H-adsorbed Mo(110) (θ = 7.2 H/nm², initially adsorbate-free surface), cell area 0.84 nm² by r2SCAN+rVV10 => mean net atomic charge (Bader) before modification, surface Mo that gains 2 added H neighbours -0.07 e, mean Bader charge of surface Mo bonded to 2 added H, after modification 0.24 e, dbb(Mo–Mo), mean over intact back bonds, before modification, surface Mo bonded to 2 added H 2.695 Å, dbb(Mo–Mo), mean over intact back bonds, after modification, surface Mo bonded to 2 added H 2.713 Å
fluorinated wurtzite ZnO(0001), with 5.6 bridging F per nm², after adsorbing 1.8 HF per nm², 1.08 nm² cell by r2SCAN+rVV10 (remark: a rebuilt layer, which a real surface needn't reach; the polar slab has an unscreened field) => mean net atomic charge (Bader) before modification, surface Zn that gains 1 added F neighbours 1.32 e, mean Bader charge of surface Zn bonded to 1 added F, after modification 1.37 e, mean bond length before surface modification of the Zn–F and Zn–O backbonds that stay unbroken (surface Zn that binds 1 of the added F atoms) 2.004 Å, post-modification mean length of intact back-bonds to F and O at surface Zn sites with 1 added F 2.026 Å